Calculated properties

amorphous InGaZnO_x (In/Ga/Zn molar ratio 1/1/2), Zn atom (bonded to 5 O at 2.06 to 2.15 Å), pristine structure from quench run 3 | r2SCAN with semicore states (remark: such values missed their lab check; a learned potential made the glass) | ⁶⁷Zn NMR quadrupolar coupling parameter C_Q: 12.4 MHz